DFT results

When N<sub>5</sub>Nb<sub>2</sub>Ta<sub>2</sub>Ti [C2/m] is calculated with PBEsol, the length of lattice vector a is 9.764 Å, the lattice parameter b is 4.317 Å, the c is 6.873 Å, the calculated density is 10.73 g cm⁻³, the average nearest-neighbour interatomic distance is 2.126 Å and the lattice parameter β (conventional cell) is 134.7 °.